First-principles data

PBEsol on r2SCAN+rVV10 geometries run on a free-standing (010) film of 6 cation layers cut from polar orthorhombic (Pca21) ZrO2, polar axis c, 2×1 cell, bare, doped with 2 La for Zr and 1 O vacancy per 54 Å² cell, dopants in the middle layers (remark: not checked against measurements; the doped film is only metastable) finished: E_sol (from h-La2O3, releasing m-ZrO2) = -0.093 eV per La, unsigned change in vacuum-level step relative to the undoped film = 0.57 eV
r2SCAN on r2SCAN+rVV10 geometries run on a free-standing (001) film of 6 cation layers cut from monoclinic (P21/c) Hf0.5Zr0.5O2, Hf and Zr in alternate planes, 2×1 cell, bare, doped with 1 La for Hf and 1 F for O per 53 Å² cell, dopants in the middle layers (remark: not checked against measurements) finished: E_sol(La), hexagonal La2O3 and HF consumed, monoclinic HfO2 and H2O released = -0.522 eV per La